Computed values

Within optB88-vdW, BaCuCrTe₃ (P2₁/m, No. 11) (remark: doubtful: it includes the strain energy of another functional's geometry) is found to have a formation energy of -0.69 eV per atom. V₃PdCu(110) (I4mm, No. 107) (slab thickness = 6.4 Å) was studied in HSE06 (remark: doubtful: it includes the strain energy of another functional's geometry), where its surface energy equals 2.26 J/m². CoCuSn2 (P-6m2) was studied in PBEsol, where its volume equals 17.3 Å³ per atom. Within WC, LaBiFe₂O₆ (R32, No. 155) (remark: doubtful: it includes the strain energy of another functional's geometry) is found to have an energy of mixing from LaFeO3 and BiFeO3 in the R-3c structure of -1.359 meV/atom. A neutral cobalt self-interstitial (Coᵢ) in MoCo₃Si₅ (I-4m2, No. 119) (36-atom simulation cell) was studied in HSE06, where its density of states within about 0.4 eV of the Fermi level equals 0.125 states/eV per atom. A neutral missing zirconium atom (V_Zr) (3-fold site) in Hf₂Zr₃N₄ (P-3m1, No. 164) (36-atom simulation cell) was studied in r2SCAN, where its mean outward shift of the defect site's first shell of neighbours equals 0.080 Å and its largest shift of a host atom equals 0.114 Å. Y₂Au₂Sn (P4₂/mnm, No. 136) was studied in PBEsol, where its volume equals 22.6 Å³ per atom. Mg₆ZnHgSe₆Te₂ (Cm, No. 8) was studied in LDA (remark: doubtful: it includes the strain energy of another functional's geometry), where its energy of mixing from Mg3ZnSe3Te and Mg3HgSe3Te in the Pm structure equals 0.24 meV/atom. Ba₂NiCu(11-20) (R3m, No. 160) (slab thickness = 8.6 Å) was studied in r2SCAN, where its work function equals 2.41 eV. A neutral C interstitial in Pt3Ag (P-6m2) (36-atom cell) was studied in PBEsol, where its density of states within about 0.4 eV of the Fermi level equals 1.000 states/eV per atom. Within r2SCAN, an arsenic atom occupying a scandium lattice site (As_Sc) in scandium aluminate perovskite (site fraction 1/8) is found to have a calculated widest gap near the Fermi level of 4.463 eV and a calculated gap between filled and empty levels of 4.463 eV. MgCdZnSe₃(10-10) (P6₃mc, No. 186) (slab thickness = 7.2 Å) was studied in HSE06, where its electron affinity equals 3.66 eV. A neutral Ca-on-Au antisite in CaAu2Ge2 (I4/mmm) (25-atom cell) was studied in vdW-DF, where its density of states within about 0.4 eV of the Fermi level equals 0.300 states/eV per atom. Within HSE06, Pt₃PdCoNiSi₆ (Pm, No. 6) is found to have a volume of 13.2 Å³ per atom. Ga substituting for Al in Ti2Cu3Al (P63/mmc) (1 in 6) was studied in HSE06, where its density of states within about 0.4 eV of the Fermi level equals 0.400 states/eV per atom, its spin polarisation near the Fermi level equals -1.43 %, its net spin moment of the cell equals 20.7 μB and its largest spin moment on one atom equals 1.376 μB. Within r2SCANh, magnesium aluminate spinel is found to have a calculated widest gap near the Fermi level of 7.080 eV and a calculated gap between filled and empty levels of 7.080 eV.